Ba2Zn2Al3 (C2/m) / r²SCAN / absorption of a small sphere in water (400 to 700 nm) 17 μm²/μm³ / absorption of a small sphere in water (700 to 1350 nm) 6.2 μm²/μm³